First-principles data

Pb3Ti2ZrO9 in P4/mmm / DFT-PBEsol / direction-averaged hole mass mh (harmonic mean) 0.419 m_0
LaBiFe2O6 in R3, No. 146, biaxially strained by -4.5% in the (11-20) plane / TPSS (remark: doubtful) / direction-averaged hole mass mh (harmonic mean) 1.595 m_0
ordered Al0.5Ga0.5P in P3m1, No. 156 / PW91 / direction-averaged hole mass mh (harmonic mean) 0.325 m_0
GeBi3SbS7 in P3m1, No. 156, biaxially strained by -2% in the (0001) plane / rev-vdW-DF2 / direction-averaged hole mass mh (harmonic mean) 0.428 m_0 / E(ε) − E(0) 6.720 meV per atom / average in-plane stress (tensile positive) -2.152 GPa
In6AlAs7 in I-4m2, No. 119 / r2SCAN+rVV10 / direction-averaged hole mass mh (harmonic mean) 0.073 m_0
YInN2 in C2/m, No. 12, C2/m atomic arrangement / DFT-PBE (remark: doubtful) / direction-averaged hole mass mh (harmonic mean) 0.494 m_0
Al2NP in P-6m2 / PBE+rVV10L (remark: doubtful: the gap is so narrow that the bands may be inverted) / direction-averaged hole mass mh (harmonic mean) 1.182 m_0
PbSiN2 in P3m1, No. 156, biaxially strained by +1% in the (0001) plane / PBE+D3(BJ) / direction-averaged hole mass mh (harmonic mean) 0.462 m_0 / E(ε) − E(0) 3.015 meV per atom / average in-plane stress (tensile positive) 3.252 GPa
K2SnI6 in P4/mnc, No. 128 / revPBE (remark: doubtful) / direction-averaged hole mass mh (harmonic mean) 1.402 m_0
KGaF4 (potassium tetrafluorogallate) in I-4m2, No. 119 / DFT-r2SCAN / direction-averaged hole mass mh (harmonic mean) 4.186 m_0
monoclinic aluminium niobate, uniaxial strain ∥ [001]: -1% / DFT-PBEsol (remark: doubtful) / direction-averaged hole mass mh (harmonic mean) 2.931 m_0
GePtS2Se2 in P2/m, No. 10 / rVV10 (remark: doubtful: the gap is so narrow that the bands may be inverted) / direction-averaged hole mass mh (harmonic mean) 0.161 m_0
Zr3Si3N8 in P-6, No. 174 / DFT-r2SCAN (remark: doubtful) / direction-averaged hole mass mh (harmonic mean) 3.354 m_0
HfSn2SiO8 in Cmm2, No. 35, -2.25% axial strain along [010] at fixed cross-section / DFT-PBEsol / direction-averaged hole mass mh (harmonic mean) 1.634 m_0 / E(ε) − E(0) 9.264 meV per atom / uniaxial stress (+ tensile, − compressive) -11.74 GPa
Al3P2As in Imm2, No. 44 / DFT-PBEsol / direction-averaged hole mass mh (harmonic mean) 0.308 m_0 / Voigt–Reuss–Hill shear modulus 43.60 GPa / polycrystalline Young's modulus (Hill) 111.1 GPa
titania(B), uniaxial strain ∥ [010]: +1% / GFN1-xTB (tight binding) (remark: doubtful) / direction-averaged hole mass mh (harmonic mean) 3.119 m_0; vs measured: unstrained TiO2 (anatase, I41/amd): hole mass = 0.8 m_e (298 K)